| Formula | Symmetry | Theory | Formation energy [eV/atom] |
|---|---|---|---|
| NbWS2TeSe | Pm | r2SCAN+rVV10 | -0.81 |